According to PET-OMat-S (machine-learned potential), Nb3Si5C8 (No. 156) has an E_form of 0.06 eV/atom.
According to HSE06, GaB5N3Sb3 (No. 8) (remark: doubtful: it includes the strain energy of another functional's geometry) has an E_form of 0.00 eV/atom.
At the PBEsol level, ordered Cs0.5Rb0.5CuSb0.5P0.5 (No. 164) shows an E_form of -0.10 eV/atom.
At the r²SCAN level, Ba2BiSbO6 (Cm) shows a median of the optical transition energies of 6.285 eV.